First-principles data

1. YPt₂In(010) slab in P2₁/m, no. 11, 4.4 Å film: SOGGA (remark: doubtful: it includes the strain energy of another functional's geometry) surface formation energy 1.30 J m⁻²
2. InAl₃PAs₃(11-20) slab in R3m, no. 160, 8.1 Å film: PET-OMAD-S (machine-learned potential) surface formation energy 0.75 J m⁻²
3. Mg₄ScRh₅(110) slab in P4/mmm, no. 123, 8.8 Å film: SevenNet-0 (machine-learned potential) surface formation energy 1.61 J m⁻²
4. BaCu₂Ga₅(010) slab in Immm, no. 71, 14.2 Å film: HSE12s (remark: doubtful: it includes the strain energy of another functional's geometry) surface formation energy 0.91 J m⁻²
5. TaW₄Mo₅(101) slab in P4/mmm, no. 123, 12.4 Å film: r2SCAN surface formation energy 3.77 J m⁻²
6. MgCu₂SiSe₄(100) slab in I-42m, no. 121, 14.2 Å film: r2SCAN surface formation energy 0.82 J m⁻²
7. Zr2Ti2CN3 in R3m, (11-20) surface, 6.3 Å film: r2SCAN (remark: doubtful: it includes the strain energy of another functional's geometry) surface formation energy 2.95 J m⁻²
8. LaCuS₂(11-20) slab in P3m1, no. 156, 10.1 Å film: MACE-MPA-0 (machine-learned potential) surface formation energy 0.49 J m⁻²
9. Pd₂P(111) slab in Fm-3m, no. 225, 19.6 Å film: rVV10 (remark: doubtful: it includes the strain energy of another functional's geometry) surface formation energy 0.98 J m⁻²
10. BaCaNi in P21/m, (010) surface, 4.2 Å film: PET-OMat-S (machine-learned potential) surface formation energy 0.45 J m⁻²
11. Hf₄SnC₂Se(11-20) slab in P-6m2, no. 187, 8.4 Å film: PET-OMat-S (machine-learned potential) surface formation energy 1.94 J m⁻²
12. RuCo₃(11-20) slab in P-6m2, no. 187, 3.8 Å film: r2SCAN (remark: doubtful: it includes the strain energy of another functional's geometry) surface formation energy 2.55 J m⁻²
13. FeCo₅Ga₄(110) slab in P4/mmm, no. 123, 4.0 Å film: r2SCAN (remark: doubtful) surface formation energy 1.73 J m⁻²
14. CsClF6 in R-3, (11-20) surface, 11.8 Å film: SevenNet-l3i5 (machine-learned potential) surface formation energy 0.02 J m⁻²
15. AuAg(001) slab in Pmma, no. 51, 20.0 Å film: OFR2 (remark: doubtful: it includes the strain energy of another functional's geometry) surface formation energy 0.97 J m⁻²
16. W₅Mo(110) slab in C2/m, no. 12, 9.0 Å film: HSE06 (remark: doubtful: it includes the strain energy of another functional's geometry) surface formation energy 4.20 J m⁻²
17. Sc2TiO5 in Cmcm, (001) surface, 10.0 Å film: HSE06 surface formation energy 1.00 J m⁻²
18. TaW₃Mo₄(010) slab in Immm, no. 71, 8.9 Å film: PET-MAD-S 1.6 (machine-learned potential) surface formation energy 3.15 J m⁻²
19. La₄Ir₂Rh(110) slab in C2/m, no. 12, 12.2 Å film: PET-OMat-S (machine-learned potential) surface formation energy 0.83 J m⁻²
20. Ag5Cu4 in Fmm2, (100) surface, 7.8 Å film: r2SCAN+SOC (remark: doubtful: it includes the strain energy of another functional's geometry) surface formation energy 1.20 J m⁻²
21. HfPdSi in P-62m, (10-10) surface, 13.2 Å film: r2SCAN+rVV10+SOC (remark: doubtful: it includes the strain energy of another functional's geometry) surface formation energy 2.32 J m⁻²
22. Ca₂Al₃(100) slab in Fdd2, no. 43, 10.1 Å film: PBEsol surface formation energy 1.00 J m⁻²
23. Ta₂W₂VC₅(110) slab in I4/mmm, no. 139, 6.5 Å film: r2SCAN surface formation energy 1.44 J m⁻²
24. V5Cr in P63/mmc, (10-10) surface, 8.5 Å film: HSE06 (remark: doubtful: it includes the strain energy of another functional's geometry) surface formation energy 2.89 J m⁻²
25. MgCd₂Se₃(110) slab in C2/m, no. 12, 11.2 Å film: r2SCAN+rVV10 (remark: doubtful: it includes the strain energy of another functional's geometry) surface formation energy 0.64 J m⁻²
26. ordered PbS₀.₅Te₀.₅(001) slab in C2/m, no. 12, 14.3 Å film: r2SCAN surface formation energy 0.28 J m⁻²
27. TiNbVIr(110) slab in F-43m, no. 216, 6.5 Å film: MACE-MPA-0 (machine-learned potential) surface formation energy 2.31 J m⁻²
28. Gd2Ge2O7 in C2/m, (110) surface, 11.1 Å film: HSEsol (remark: doubtful: it includes the strain energy of another functional's geometry) surface formation energy 0.97 J m⁻²
29. IrRh₄In₅(110) slab in P4/mmm, no. 123, 8.8 Å film: MACE-MPA-0 (machine-learned potential) surface formation energy 1.09 J m⁻²
30. Ti₂TaMo₆(001) slab in C2/m, no. 12, 8.2 Å film: vdW-DF2 (remark: doubtful: it includes the strain energy of another functional's geometry) surface formation energy 2.35 J m⁻²
31. Mg₄Co(001) slab in C2/c, no. 15, 15.6 Å film: LDA (remark: doubtful: it includes the strain energy of another functional's geometry) surface formation energy 0.87 J m⁻²
32. Hf₃CSb(100) slab in Cmcm, no. 63, 7.0 Å film: rev-vdW-DF2 (remark: doubtful: it includes the strain energy of another functional's geometry) surface formation energy 2.25 J m⁻²